{"formula": "T-phase (P42/nmc) ZrO2 (101) film with 6 layers of metal ions and vacuum on both sides", "case": "indexed on a 3.6 × 3.6 × 5.2 Å cell, bare, doped with 1 Ti for Zr per 45 Å² cell, dopants in the outermost cation layer", "xc": "r2SCAN on r2SCAN+rVV10 geometries", "remark": "not checked against measurements", "energy of solution of rutile TiO2 with formation of monoclinic ZrO2 [eV per Ti]": 0.214, "change in vacuum-level offset upon doping (face nearer the dopants minus far face) [eV]": -0.10}
{"formula": "a free-standing (101) film of 6 cation layers cut from tetragonal (P42/nmc) Hf0.5Zr0.5O2", "case": "indexed on a 3.6 × 3.6 × 5.2 Å cell, Hf and Zr in alternate planes, bare, doped with 1 Ti for Hf per 45 Å² cell, dopants in the second cation layer", "xc": "r2SCAN+rVV10", "remark": "not checked against measurements", "energy of solution of rutile TiO2 with formation of monoclinic HfO2 [eV per Ti]": 0.109, "change in vacuum-level offset upon doping (face nearer the dopants minus far face) [eV]": 0.07}
{"formula": "free-standing (001) slab of monoclinic (P21/c) HfO2 with 6 cation layers", "case": "2×1 cell, bare, doped with 1 Ti for Hf per 53 Å² cell, dopants in the second cation layer", "xc": "PBEsol on r2SCAN+rVV10 geometries", "remark": "not checked against measurements", "energy of solution of rutile TiO2 with formation of monoclinic HfO2 [eV per Ti]": 0.113, "change in vacuum-level offset upon doping (face nearer the dopants minus far face) [eV]": -0.02}